Calculated properties

Calculations on the gas-phase ion-pair formation e⁻ + SiHI → SiI⁺ + H⁻ + e⁻ with CCSD(T)//ωB97X-D3(BJ) (remark: not checked against measurements) yield a thermochemical threshold energy at 0 K of 9.50 eV.
With B2GP-PLYP-D3(BJ)//ωB97X-D3(BJ), we obtain for electron-impact cracking of Co(SiCl3)(CO) gas to Co(CO)⁺ + SiCl3 + 2e⁻ (remark: not checked against measurements) a thermochemical threshold energy at 0 K of 9.87 eV.
With CCSD(T)//ωB97X-D3(BJ), we obtain for the gas-phase dissociative electron attachment e⁻ + SiCl(OEt) → Si(OEt) + Cl⁻ (remark: not checked against measurements) a thermochemical threshold energy at 0 K of 1.10 eV.
Calculations on the electron-induced dipolar dissociation of gaseous TaHF2 into H⁻ and TaF2⁺ with PBE0-D3(BJ)//ωB97X-D3(BJ) (remark: not checked against measurements; a ground state's spin is unsure) yield a thermochemical threshold energy at 0 K of 10.58 eV.
Calculations on ion-pair production in the gas phase (e + GaH3(PH3) → PH3⁺ + GaH3⁻ + e) with CCSD(T)//ωB97X-D3(BJ) (remark: not checked against measurements) yield a thermochemical threshold energy at 0 K of 9.98 eV.
Calculations on the O-loss channel forming PtO2⁻ in DEA to gaseous PtO3 with ωB97M-V//ωB97X-D3(BJ) (remark: not checked against measurements) yield a thermochemical threshold energy at 0 K of -0.64 eV.
With ωB97M-V//ωB97X-D3(BJ), we obtain for the gas-phase dissociative ionization e⁻ + MnI3 → MnI2 + I⁺ + 2 e⁻ (remark: not checked against measurements; includes a large, rough spin-orbit shift; spin-contaminated) a thermochemical threshold energy at 0 K of 11.05 eV.
With B2GP-PLYP-D3(BJ)//ωB97X-D3(BJ), we obtain for the gas-phase dissociative ionization e⁻ + AlMe2(Me-amd) → AlMe2 + Me-amd⁺ (rearranged) + 2 e⁻ (Me-amd: N,N'-dimethylacetamidinato) (remark: not checked against measurements) a thermochemical threshold energy at 0 K of 13.33 eV.
With PBE0-D3(BJ)//ωB97X-D3(BJ), we obtain for the gas-phase dissociative ionization e⁻ + Zn(allyl)Me → Zn(allyl) + CH3⁺ + 2 e⁻ (remark: not checked against measurements) a thermochemical threshold energy at 0 K of 12.90 eV.
With B2GP-PLYP-D3(BJ)//ωB97X-D3(BJ), we obtain for the gas-phase dissociative electron attachment e⁻ + Al(Me-amd) → Al + Me-amd⁻ (Me-amd: N,N'-dimethylacetamidinato) (remark: not checked against measurements) a thermochemical threshold energy at 0 K of 2.68 eV.
With B2GP-PLYP-D3(BJ)//ωB97X-D3(BJ), we obtain for the gas-phase ion-pair formation e⁻ + Si(SiMe3)F2 → SiF2⁻ + SiMe3⁺ + e⁻ (remark: not checked against measurements) a thermochemical threshold energy at 0 K of 7.33 eV.
With CCSD(T)//ωB97X-D3(BJ), we obtain for the gas-phase dissociative electron attachment e⁻ + SiF2(OH) → SiF2 + OH⁻ (remark: not checked against measurements) a thermochemical threshold energy at 0 K of 1.62 eV.